Simulation summary

| compound | system | functional | remark | ⁶⁹Ga principal hyperfine coupling constant (smallest in magnitude) [MHz] | gallium-69 hyperfine parameter along the principal axis of second-strongest coupling [MHz] | ⁶⁹Ga A-tensor eigenvalue of largest magnitude [MHz] |
|---|---|---|---|---|---|---|
| β-gallium sesquioxide | substitutional Ta on the Ga site, charge +1, spin 1/2, on the Ga site with 6 O at a mean 2.00 Å, about Cs symmetry, nucleus: Ga with 4 O at 1.82 to 1.90 Å, 3.38 Å from the atom with the most spin | HSE06 | sensitive to the k-mesh; the isotropic part lacks core polarization | 10.7 | 10.8 | 12.6 |
| hexagonal gallium mononitride | substitutional Ca on the Ga site paired with a H interstitial, charge +1, spin 1/2, about C1 symmetry, nucleus: Ga with 4 N at 1.92 to 1.96 Å, 1.96 Å from the atom with the most spin | HSE06 | the isotropic part lacks core polarization | -102 | -107 | -108 |